Computed values

WNi2 [P6/mmm]
functional: MACE-MPA-0 (machine-learned potential)
shear modulus (Hill average): 98.17 GPa
Young's modulus (Hill average): 262.5 GPa
elastic constant C11: 411.3 GPa
elastic constant C12: 209.3 GPa
elastic constant C13: 151.1 GPa
elastic constant C33: 578.9 GPa